LAK predicts that δ-HfN (-1.2% strain applied along the [111] axis) has a calculated band gap of 0.00 eV. As measured, unstrained HfN (Fm-3m) has a band gap of 0 eV (a metal, no gap).
HSE06 predicts that Pb2Si2CGe3 in Cm has a calculated band gap of 0.00 eV.
HSE06 gives VIr in I41/amd a calculated band gap of 0.00 eV.
PBEsol gives RbNaCdTe2 in I-4m2 a calculated band gap of 0.98 eV.